Calculations on neutral antisite Te on the Se sublattice (TeSe) (site 5 of 5) in Cd4Hg2Se5Te [Cm] (supercell size: 36 atoms) with HISS yield a calculated largest spacing between adjacent energy levels near the Fermi level of 1.130 eV and a calculated E_LUMO − E_HOMO of 1.130 eV.